1. monoclinic AlGaS₃ (Cc): r2SCAN meta-GGA volume per atom 22 Å³/atom
2. NiPTe (P3m1): BEEF-vdW formation enthalpy 0.0 eV/atom
3. LaYPtCu (Amm2): HSEsol calculated band-gap energy 0.0 eV
4. MgCdO2 (R-3m): DFT (PBEsol) softest optical mode frequency at q = 0 (negative if unstable) 154.3 cm^-1, average lattice thermal conductivity at 300 K 7.566 W m⁻¹ K⁻¹, lattice thermal conductivity perpendicular to the c axis at 300 K 7.931 W m⁻¹ K⁻¹, c-axis lattice thermal conductivity at 300 K 6.834 W m⁻¹ K⁻¹, mean κ_lat of the monoisotopic crystal at T = 300 K 7.755 W m⁻¹ K⁻¹
5. tetragonal Nb₂VAu₂ (I4/mmm): MACE-MPA-0 (machine-learned potential) volume per atom 17 Å³/atom
6. cubic WNb (Fd3̄m): rev-vdW-DF2 average DOS within approximately ±0.2 eV of the Fermi level 0.666 states/eV per atom, average electron speed at the Fermi level 7.133 10⁵ m/s
7. tetragonal ordered AlP₀.₆As₀.₄ (I4̄m2): DFT-LDA (remark: doubtful) effective mass of electrons 0.36 mₑ
8. SrCaI4 (Cmmm): evGW@r²SCAN calculated Eg^dir 6.885 eV
9. tetragonal Ca₁₀CuAg (I4/mmm), +2.4% biaxial strain in the (110) plane, other dimensions held: r²SCAN+rVV10 average DOS within approximately ±0.4 eV of the Fermi level 0.981 states/eV per atom, E_strain 6.880 meV per atom, half-trace of the in-plane stress tensor (compression negative) 1.205 GPa
10. orthorhombic NbMo (Imma): DFT (PBEsol) longitudinal wave velocity of the polycrystalline aggregate 6.027 km/s, vt (polycrystal) 3.019 km/s, Debye characteristic temperature from elastic data 397.6 K; vs experiment: Nb0.5Mo0.5 (alloy, bcc, Im-3m): Debye temperature = 380 K (calorimetric)
11. tetragonal Ba₄Hf₃O₁₀ (I4/mmm), +0.75% shear strain between [100] and [001]: vdW-DF2 E_strain 0.180 meV per atom, shear stress τ 0.473 GPa
12. Ru2Ag (P-6m2): DFT (PBEsol) (remark: without LO-TO splitting) highest optical phonon frequency at Γ 291 cm^-1
13. hexagonal Y₃IrNi₂Al₃ (P6̄2m): HSE06 hybrid DFT average DOS within approximately ±0.2 eV of the Fermi level 0.575 states/eV per atom
14. monoclinic ordered Sr₂.₅Ca₀.₅Ag₂Zn (C2/m): DFT-LDA volume per atom 26 Å³/atom
15. tetragonal In₂GaAsSb₂ (I4̄m2): DFT (PBEsol) elastic constant C44 32.70 GPa, isotropic Poisson ratio (VRH) 0.282, empirical-model Hv 3.795 GPa, longitudinal wave velocity of the polycrystalline aggregate 3.836 km/s, vt (polycrystal) 2.114 km/s, Debye characteristic temperature from elastic data 224.7 K
16. Mg2C (Fm-3m), +3% biaxial strain in the (001) plane: r²SCAN+D4 softest optical mode frequency at q = 0 (negative if unstable) 344.4 cm^-1, orientationally averaged electronic relative permittivity εr,∞ 8.203, orientationally averaged refractive index in the long-wavelength limit 2.864
17. Al2SnGeSe3S (Cm): PET-MAD-S 1.6 (machine-learned potential) (remark: doubtful: the cell and its end members may not have kept one structure) mixing energy relative to Al₂Sn₂Se₃S and Al₂Ge₂Se₃S in the Fmm2 structure -5.218 meV per atom
18. Sr2Nb2O7 (C2/m): SCAN+rVV10 calculated Eg^dir 4.646 eV; vs experiment: Sr2Nb2O7 (layered perovskite, Cmc21): band gap = 3.9 eV
19. TiIr (Cmmm), -0.75% biaxial strain in the (001) plane: GAM calculated band-gap energy 0.0 eV; vs experiment: unstrained TiIr (phase not stated): band gap = 0 eV (a metal, no gap)
20. AuSnSb (Pmn21): MS-PBEl average DOS within approximately ±0.2 eV of the Fermi level 0.375 states/eV per atom
21. rhombohedral SnSb₂Te₄ (R3̄m), +2.4% biaxial strain in the (0001) plane: DFT-LDA E_strain 7.809 meV per atom, half-trace of the in-plane stress tensor (compression negative) 1.646 GPa
22. trigonal B₃GaN₄ (P3m1): N12 (remark: without LO-TO splitting) highest optical phonon frequency at Γ 1246 cm^-1
23. SnPbSi2O8 (P2/m): r²SCAN+rVV10 calculated Eg^dir 1.413 eV
24. orthorhombic Ru₂CuAl₃ (Amm2): BEEF-vdW volume per atom 14 Å³/atom